Computed values

1. VHfTaC$_3$ (P$\bar{3}$m1), uniaxial strain ∥ [0001]: -0.8%: PBE lattice constant a 3.162 Å, lattice constant c 15.12 Å, density 11.32 g/cm³, mean distance to the nearest neighbour 2.194 Å, shortest distance from Hf to its first shell of neighbours 2.256 Å, longest distance from Hf to its first shell of neighbours 2.309 Å